DFT results

TlSe-type InGaTe2, +3% uniaxial strain along [100]; GW (G0W0 from r2SCAN) (remark: doubtful); computed band gap: 0.51 eV
YAg3Al2 (space group Cmmm); BEEF-vdW; energy of formation: -0.25 eV/atom